Simulation summary

Within PBEsol on r²SCAN+rVV10 geometries, a free-standing (011) film of 4 cation layers cut from polar orthorhombic (Pca21) ZrO2 (polar axis c, bare, faces named by its polarization as cut) (remark: not checked against measurements) is found to have a parent bulk phase energy with the monoclinic (P21/c) bulk set to zero of 52.3 meV per cation.

Within one-shot HSE06 on r²SCAN+rVV10 orbitals and geometries, a free-standing (001) slab of polar orthorhombic (Pca21) HfO2 with 6 cation layers (polar c axis, 1 O replaced by NH per 26 Å² cell on each surface, faces labeled by the as-cut polarization) (remark: not checked against measurements) is found to have a parent bulk phase energy with the monoclinic (P21/c) bulk set to zero of 71.9 meV per cation.

a free-standing (111) film of 2 cation layers cut from non-polar orthorhombic (Pbcn) Hf0.5Zr0.5O2 (indexed on a 4.9 × 5.7 × 5.2 Å cell, Hf and Zr in alternate planes, bare) was studied in r²SCAN on r²SCAN+rVV10 geometries (remark: not checked against measurements), where its parent bulk phase energy with the monoclinic (P21/c) bulk set to zero equals 107.4 meV per cation.